Computed values

tetragonal AgIn5Se4S4 [P-42m] by r²SCAN+rVV10 -> vibrational free energy at 50 K 28 meV/atom, vibrational free energy at 100 K 22 meV/atom, vibrational free energy at 200 K -1 meV/atom, vibrational free energy at 298 K -35 meV/atom, vibrational free energy at 600 K -184 meV/atom, vibrational free energy at 1000 K -439 meV/atom
MnH2P2O7 [C2/c] by r²SCAN+U -> vibrational free energy at 50 K 128 meV/atom, vibrational free energy at 100 K 127 meV/atom, vibrational free energy at 200 K 120 meV/atom, vibrational free energy at 298 K 107 meV/atom, vibrational free energy at 600 K 41 meV/atom, vibrational free energy at 1000 K -92 meV/atom
pyrochlore Tm2Ti2O7 by r2SCAN meta-GGA -> vibrational free energy at 50 K 63 meV/atom, vibrational free energy at 100 K 60 meV/atom, vibrational free energy at 200 K 49 meV/atom, vibrational free energy at 298 K 29 meV/atom, vibrational free energy at 600 K -66 meV/atom, vibrational free energy at 1000 K -248 meV/atom
orthorhombic Rb3Fe2S4 (rubidium iron sulfide) [Pnma] by r²SCAN+rVV10 -> vibrational free energy at 50 K 30 meV/atom, vibrational free energy at 100 K 24 meV/atom, vibrational free energy at 200 K 2 meV/atom, vibrational free energy at 298 K -31 meV/atom, vibrational free energy at 600 K -175 meV/atom, vibrational free energy at 1000 K -426 meV/atom
rhombohedral CoSiF6 [R-3] by r²SCAN+U -> vibrational free energy at 50 K 69 meV/atom, vibrational free energy at 100 K 68 meV/atom, vibrational free energy at 200 K 59 meV/atom, vibrational free energy at 298 K 43 meV/atom, vibrational free energy at 600 K -41 meV/atom, vibrational free energy at 1000 K -207 meV/atom
tetragonal AgCu2TaSe4 (silver copper tantalum selenide) [P-42m] by r²SCAN+rVV10 -> vibrational free energy at 50 K 27 meV/atom, vibrational free energy at 100 K 21 meV/atom, vibrational free energy at 200 K -2 meV/atom, vibrational free energy at 298 K -36 meV/atom, vibrational free energy at 600 K -185 meV/atom, vibrational free energy at 1000 K -441 meV/atom
triclinic CaAsP2 [P-1] by r2SCAN meta-GGA -> vibrational free energy at 50 K 41 meV/atom, vibrational free energy at 100 K 38 meV/atom, vibrational free energy at 200 K 23 meV/atom, vibrational free energy at 298 K -2 meV/atom, vibrational free energy at 600 K -120 meV/atom, vibrational free energy at 1000 K -334 meV/atom
paulmooreite (Pb2As2O5) by r2SCAN meta-GGA -> vibrational free energy at 50 K 52 meV/atom, vibrational free energy at 100 K 48 meV/atom, vibrational free energy at 200 K 31 meV/atom, vibrational free energy at 298 K 5 meV/atom, vibrational free energy at 600 K -111 meV/atom, vibrational free energy at 1000 K -322 meV/atom